amorphous GaZnO_x (Ga/Zn = 1/5), 60 Zn atoms, defect-free, quenched sample 7
functional: HSE06 on r2SCAN geometries
remark: such values missed their lab check; a learned potential made the glass
mean abs(C_Q) of Zn-67 over all sites: 22.5 MHz
average absolute nuclear quadrupole coupling constant (C_Q) of ⁶⁷Zn for the 53 sites with 4-fold oxygen coordination: 21.5 MHz
average absolute nuclear quadrupole coupling constant (C_Q) of ⁶⁷Zn for the 5 sites with 5-fold oxygen coordination: 21.5 MHz

amorphous GaZnO_x (Ga/Zn = 1/1), 36 Zn atoms, defect-free, quenched sample 8
functional: HSE06 on r2SCAN geometries
remark: such values missed their lab check; a learned potential made the glass
mean abs(C_Q) of Zn-67 over all sites: 21.7 MHz
average absolute nuclear quadrupole coupling constant (C_Q) of ⁶⁷Zn for the 29 sites with 4-fold oxygen coordination: 21.8 MHz
average absolute nuclear quadrupole coupling constant (C_Q) of ⁶⁷Zn for the 7 sites with 5-fold oxygen coordination: 21.4 MHz